Au2NiSn (P4/mmm) was studied in HSE, where its average DOS within approximately ±0.2 eV of the Fermi level equals 0.361 states/eV per atom and its average electron speed at the Fermi level equals 9.066 10⁵ m/s.
hexagonal Zr2SnN (P63/mmc, no. 194) was studied in r²SCAN, where its average DOS within approximately ±0.2 eV of the Fermi level equals 0.422 states/eV per atom.
Within DFT-LDA, tetragonal YCuP2 (I-4m2, no. 119) is found to have an average DOS within approximately ±0.2 eV of the Fermi level of 0.266 states/eV per atom.
hexagonal MgZn5 (P-6m2, no. 187) (at the lattice parameters of MgAl5) was studied in GGA-PBEsol, where its average DOS within approximately ±0.2 eV of the Fermi level equals 0.315 states/eV per atom, its intraband plasma frequency ωp (isotropic average) equals 8.728 eV, its ωp (basal plane) equals 7.872 eV, its Drude plasma frequency for light polarized along c equals 10.23 eV, its ρ × λ (directional average) equals 8.819 10⁻¹⁶ Ω m² and its basal-plane resistivity scaling figure of merit (ρ0λ) equals 10.33 10⁻¹⁶ Ω m².
Within WC, trigonal MgCd2Sb2 (P-3m1, no. 164) is found to have an average DOS within approximately ±0.2 eV of the Fermi level of 0.213 states/eV per atom.
rhombohedral Ba2Ag (R-3m, no. 166) was studied in PBEsol+SOC, where its average DOS within approximately ±0.2 eV of the Fermi level equals 1.038 states/eV per atom and its average electron speed at the Fermi level equals 3.515 10⁵ m/s.
Within GGA-PBEsol, Ta5Mo2 (R-3m) is found to have an average DOS within approximately ±0.2 eV of the Fermi level of 0.969 states/eV per atom, a polycrystalline shear modulus in the Voigt-Reuss-Hill approximation of 74.11 GPa, a Young's modulus E in the Hill approximation of 200.5 GPa, a C11 of 314.8 GPa, a C12 of 185.8 GPa and a C13 of 168.9 GPa.
cubic Ag7P (Fm-3m, no. 225) was studied in BLYP (remark: doubtful), where its average DOS within approximately ±0.2 eV of the Fermi level equals 0.336 states/eV per atom.